Calculated properties

With r²SCAN+D3(BJ), we obtain for moschelite (dimercury diiodide) (at a pressure of 3 GPa) a volume change of -11.83 %.
Calculations on Bi1 Ge1 Sb3 Te7 [P3m1] with HSE (remark: doubtful: the step to a band edge, which was taken from another method's bands, may not hold here) yield a theoretical minimum direct band gap of 0.386 eV.
Calculations on antifluorite dipotassium monosulfide with LDA yield a lowest Γ-point phonon frequency excluding acoustic modes (imaginary reported as negative) of 133.7 cm⁻¹ and a mean high-frequency relative permittivity of 3.242.
Calculations on NaErS2 (sodium erbium sulfide) [R-3m] with LDA yield a total magnetic moment per atom of 0.75 μB/atom.
Calculations on Ga3Al3P5Sb [P3m1] with PET-OMat-S (machine-learned potential) (remark: without LO-TO splitting) yield an ω_max(Γ) of 438 cm⁻¹.
With PW91, we obtain for Ba1 C1 Cl1 N1 Te1 [P21/m] a theoretical minimum direct band gap of 2.765 eV.
Calculations on PtAuCd2Ge2 (platinum gold cadmium germanide) [R-3m] with RPBE yield a N(E) within ~0.2 eV of EF of 0.333 states/eV per atom.
Calculations on ordered Sn0.5Si0.5O2 [I41md] with GGA-PBEsol yield a mass density of 5.811 g/cc, a ⟨dNN⟩ of 1.813 angstrom, a unit cell dimension a of 6.382 angstrom, a lattice parameter c of 5.916 angstrom and an avg. NN distance at the Sn site (6 neighbors) of 2.034 angstrom.
With MACE-MPA-0 (machine-learned potential), we obtain for C1 N2 Nb1 Zr2 [Pm] (remark: without LO-TO splitting) an ω_max(Γ) of 589 cm⁻¹.
Calculations on Na2SiO3 [Cmc21] (-1.2% biaxial strain in the (010) plane) with PBEsol+D3 yield an elastic strain energy of 1.215 meV atom⁻¹ and a mean in-plane stress σ∥ (positive = tensile) of -1.316 GPa.
With GGA-PBE, we obtain for W3MoSi8 [C2/m] (-2.25% uniaxial strain along [100], other dimensions held) a N(E) within ~0.4 eV of EF of 0.121 states/eV per atom.
Calculations on TiSiC2 [P-4m2] with GGA-PBEsol (remark: without LO-TO splitting) yield an ω_max(Γ) of 760 cm⁻¹.